First-principles data

formula  case  method  remark  result
Br in place of one Ru atom 3.0 Å below the Ru(10-10) surface  -  BEEF-vdW on rescaled rev-vdW-DF2 geometries  the same calculation in rev-vdW-DF2 missed its lab check on pure metals  substitution energy (Br taken from gaseous HBr minus ½ H2, Ru returned to solid Ru) 4.41 eV; segregation energy (from the like site 4.6 Å deep, negative if this site is favored) -0.03 eV
Mg_Mo defect 5.0 Å beneath the Si-terminated surface of tetragonal MoSi₂(112)  -  r2SCAN+rVV10 on rescaled rev-vdW-DF2 geometries  the same calculation in rev-vdW-DF2 missed its lab check on pure metals  substitution energy (Mg taken from solid Mg, Mo returned to solid Mo) 3.24 eV
fluorine substituted for one ruthenium atom 0.2 Å beneath the CsCl-type RuSi(110) surface terminated by both ruthenium and silicon  structural relaxation displaces fluorine from the site  RPBE on rescaled rev-vdW-DF2 geometries  the same calculation in rev-vdW-DF2 missed its lab check on pure metals  substitution energy (F taken from gaseous HF minus ½ H2, Ru returned to solid Ru) 0.84 eV; segregation energy (from the like site 4.2 Å deep, negative if this site is favored) -3.59 eV
substitutional F on one Si site 4.5 Å below the Si-terminated CoSi₂(111) surface  structural relaxation displaces fluorine from the site  rev-vdW-DF2  this method missed its lab check on pure metals; the thin clean slab is slightly more stable with its upper planes slid  substitution energy (F taken from gaseous HF minus ½ H2, Si returned to solid Si) 2.66 eV; segregation energy (from the like site 6.1 Å deep, negative if this site is favored) -0.09 eV
Ta in place of one Al atom in the top plane of the Al/Sc-terminated Al3Sc(111) surface  -  r2SCAN+rVV10 on rescaled rev-vdW-DF2 geometries  the same calculation in rev-vdW-DF2 missed its lab check on pure metals  substitution energy (Ta taken from solid Ta, Al returned to solid Al) 1.97 eV; segregation energy (from the like site 4.9 Å deep, negative if this site is favored) 0.51 eV
one Mo atom filling a single Ni vacancy 4.0 Å beneath the Ni/Si-terminated (111) facet of NiSi  lattice parameters b < a < c  RPBE on rescaled rev-vdW-DF2 geometries  the same calculation in rev-vdW-DF2 missed its lab check on pure metals  substitution energy (Mo taken from solid Mo, Ni returned to ferromagnetic solid Ni) 1.29 eV
substitutional Pt at the Ir site 2.3 Å below the Al/Ir-terminated IrAl(110) surface  -  RPBE on rescaled rev-vdW-DF2 geometries  the same calculation in rev-vdW-DF2 missed its lab check on pure metals  substitution energy (Pt taken from solid Pt, Ir returned to solid Ir) -0.13 eV; segregation energy (from the like site 4.4 Å deep, negative if this site is favored) -0.32 eV
substitutional Zn on one Al site 4.0 Å below the Al-terminated Al₃Ta(110) surface  -  RPBE on rescaled rev-vdW-DF2 geometries  the same calculation in rev-vdW-DF2 missed its lab check on pure metals  substitution energy (Zn taken from solid Zn, Al returned to solid Al) 0.35 eV
Ti in place of one Si atom in the top plane of the Si-terminated MnP-type RhSi(011) surface  lattice parameters b < a < c  rev-vdW-DF2  this method missed its lab check on pure metals  substitution energy (Ti taken from solid Ti, Si returned to solid Si) 0.69 eV; segregation energy (from the like site 4.2 Å deep, negative if this site is favored) -0.37 eV
O substituting for one Rh atom at a depth of 4.0 Å in Rh(110)  structural relaxation displaces oxygen from the site  rev-vdW-DF2  this method missed its lab check on pure metals  substitution energy (O taken from gaseous H2O minus H2, Rh returned to solid Rh) 3.51 eV; segregation energy (from the like site 5.2 Å deep, negative if this site is favored) 0.03 eV
Al-terminated γ-TiAl(110) with one Ti atom replaced by B at a depth of 1.3 Å  Miller indices refer to the four-atom cell  r2SCAN+rVV10 on rescaled rev-vdW-DF2 geometries  the same calculation in rev-vdW-DF2 missed its lab check on pure metals; the slab may have a lower magnetic state; metastable, as a structure with a displaced host atom lies lower  substitution energy (B taken from gaseous BH3 minus 3/2 H2, Ti returned to solid Ti) 1.06 eV; segregation energy (from the like site 4.2 Å deep, negative if this site is favored) 0.17 eV
P_Si in Mo₃Si(110) (Si-terminated, top-plane site)  -  r2SCAN+rVV10 on rescaled rev-vdW-DF2 geometries  the same calculation in rev-vdW-DF2 missed its lab check on pure metals  substitution energy (P taken from gaseous PH3 minus 3/2 H2, Si returned to solid Si) -1.05 eV; segregation energy (from the like site 3.2 Å deep, negative if this site is favored) -1.48 eV
Mg_W defect 3.1 Å beneath the Si-terminated surface of tetragonal WSi₂(112)  -  r2SCAN+rVV10 on rescaled rev-vdW-DF2 geometries  the same calculation in rev-vdW-DF2 missed its lab check on pure metals  substitution energy (Mg taken from solid Mg, W returned to solid W) 2.23 eV; segregation energy (from the like site 5.1 Å deep, negative if this site is favored) -0.26 eV
Mg in place of one Mo atom in the top plane of the Mo(110) surface  -  BEEF-vdW on rescaled rev-vdW-DF2 geometries  the same calculation in rev-vdW-DF2 missed its lab check on pure metals  substitution energy (Mg taken from solid Mg, Mo returned to solid Mo) -0.43 eV; segregation energy (from the like site 4.4 Å deep, negative if this site is favored) -1.18 eV
substitutional Ga on one Al site 2.8 Å below the Al-terminated RuAl(100) surface  -  rev-vdW-DF2  this method missed its lab check on pure metals  substitution energy (Ga taken from gaseous GaH3 minus 3/2 H2, Al returned to solid Al) -0.77 eV; segregation energy (from the like site 5.8 Å deep, negative if this site is favored) 0.00 eV
O in place of one Co atom 0.2 Å below the Al/Co-terminated CoAl(110) surface  O relaxes off the site  r2SCAN+rVV10 on rescaled rev-vdW-DF2 geometries  the same calculation in rev-vdW-DF2 missed its lab check on pure metals; the slab may have a lower magnetic state; metastable, as the impurity lies lower away from the site  substitution energy (O taken from gaseous H2O minus H2, Co returned to ferromagnetic solid Co) -0.43 eV; segregation energy (from the like site 4.1 Å deep, negative if this site is favored) -2.24 eV
H_Ti in TiSi₂(111) (C54 phase, Si-terminated, site depth 4.7 Å)  axes a < b < c, H sits at the side of the vacancy, whose formation is included  rev-vdW-DF2  this method missed its lab check on pure metals; the clean surface is partly reconstructed  substitution energy (H taken from gaseous ½ H2, Ti returned to solid Ti) 3.89 eV
Cl in place of one N atom 2.4 Å below the N-terminated ε-TaN(10-11) surface  -  r2SCAN+rVV10 on rescaled rev-vdW-DF2 geometries  the same calculation in rev-vdW-DF2 missed its lab check on pure metals; metastable, as the impurity lies over 1 eV lower away from the site  substitution energy (Cl taken from gaseous HCl minus ½ H2, N returned to gaseous NH3 minus 3/2 H2) 5.56 eV; segregation energy (from the like site 4.8 Å deep, negative if this site is favored) -0.33 eV
Ga substituting for one Cu atom at a depth of 3.7 Å in Cu(110)  -  RPBE on rescaled rev-vdW-DF2 geometries  the same calculation in rev-vdW-DF2 missed its lab check on pure metals  substitution energy (Ga taken from gaseous GaH3 minus 3/2 H2, Cu returned to solid Cu) -1.49 eV
Ta-site Ge in amorphous Ta₂N  averaged over sites  r2SCAN meta-GGA  not checked against measurements; a learned potential made the glass  substitution energy (against bulk Ge and bulk Ta) 1.72 eV
substitutional Cl at the Ti site 5.1 Å below the Si/Ti-terminated Ti₅Si₃(0001) surface  structural relaxation displaces chlorine from the site  BEEF-vdW on rescaled rev-vdW-DF2 geometries  the same calculation in rev-vdW-DF2 missed its lab check on pure metals; not fully relaxed  substitution energy (Cl taken from gaseous HCl minus ½ H2, Ti returned to solid Ti) 2.30 eV
one O atom filling a single Al vacancy 4.3 Å beneath the Al/Rh-terminated (110) facet of RhAl  structural relaxation displaces oxygen from the site  BEEF-vdW on rescaled rev-vdW-DF2 geometries  the same calculation in rev-vdW-DF2 missed its lab check on pure metals  substitution energy (O taken from gaseous H2O minus H2, Al returned to solid Al) 5.23 eV
Sb substituting for one Ti atom at a depth of 4.5 Å in Ti(0001)  -  r2SCAN+rVV10 on rescaled rev-vdW-DF2 geometries  the same calculation in rev-vdW-DF2 missed its lab check on pure metals; magnetic, but relaxed without spin  substitution energy (Sb taken from gaseous SbH3 minus 3/2 H2, Ti returned to solid Ti) -2.92 eV
NiSi₂(111) slab with one Rh atom substituted at the Ni site 3.8 Å below its Si-terminated surface  -  r2SCAN+rVV10 on rescaled rev-vdW-DF2 geometries  the same calculation in rev-vdW-DF2 missed its lab check on pure metals  substitution energy (Rh taken from solid Rh, Ni returned to ferromagnetic solid Ni) -0.62 eV